CsRbBr₂ (R3̄m) | PET-OMat-S (machine-learned potential) | volume per atom 47 Å³/atom
PtRh₂ScB (P4/mmm) | HSE06 | volume per atom 14 Å³/atom
HfScO₂ (P6₃/mmc) | OFR2 | formation energy from the elements -2.6 eV/atom
K₃RbO₂ (P4̄m2) | PET-OMAD-S (machine-learned potential) (remark: without LO-TO splitting) | maximum zone-center phonon frequency (no LO-TO splitting) 279 1/cm
1T-vanadium diselenide, (0001)-plane biaxial strain: -0.8% | LDA (remark: doubtful) | total energy per atom referenced to zero strain 1.375 meV per atom | mean in-plane stress (negative in compression) -1.437 GPa
Ca₄PBiBrCl (P2/m) | WC | CBM effective mass 0.28 mₑ
gallium tantalate (GaTaO₄) (Cmmm), +3% axial strain in the [100] direction | DD-r²SCANH | theoretical minimum direct band gap 3.984 eV
MgHfAg2 (Fm-3m) | PET-OMAD-S (machine-learned potential) (remark: without LO-TO splitting) | maximum zone-center phonon frequency (no LO-TO splitting) 236 1/cm
Sr2AuAs (Fm-3m) | PET-OMAD-S (machine-learned potential) | polycrystalline longitudinal sound velocity 3.420 km s⁻¹ | polycrystalline transverse sound velocity 1.982 km s⁻¹ | Debye temperature ΘD from the average sound velocity 219.8 K
PtRhTi₂Ge₂ (P6̄m2) | r²SCAN | elastic constant C33 251.3 GPa | elastic constant C44 38.75 GPa | Voigt-Reuss-Hill Poisson ratio ν_VRH 0.353 | polycrystalline longitudinal sound velocity 5.162 km s⁻¹ | polycrystalline transverse sound velocity 2.460 km s⁻¹ | Debye temperature ΘD from the average sound velocity 334.3 K
Ga₂CuPdCa (I4̄m2) | GGA-PBEsol | DOS within ~0.2 eV of EF 0.482 states/eV per atom | polycrystalline shear modulus in the Voigt-Reuss-Hill approximation 15.36 GPa | modulus of elasticity (Hill average) 43.11 GPa | elastic constant C11 104.5 GPa | elastic constant C12 44.12 GPa | elastic constant C13 85.32 GPa
Al₂InSc₂N₅ (R3̄m), (0001)-plane biaxial strain: -1.2% | GGA-PBEsol | lowest ω_opt(Γ) (< 0 if imaginary) 100.8 1/cm | average κL at room temperature 14.06 W/m·K | lattice thermal conductivity perpendicular to the c axis at room temperature 17.39 W/m·K | lattice thermal conductivity κL along c at room temperature 7.401 W/m·K | κl,avg (300 K, no isotope scattering) 14.07 W/m·K
Al3NPAs (P3m1) | TPSS | volume per atom 18 Å³/atom
ZnMg₄O₅ (I4/mmm) | GGA-PBEsol | volume per atom 9 Å³/atom
CuZr₄Hf (P4/mmm) | r²SCAN | volume per atom 21 Å³/atom
CuBa (Cmcm) | HSE06 (remark: doubtful: it relaxed to a cell whose proportions differ from the given one's by over 8%) | theoretical band gap 0.0 eV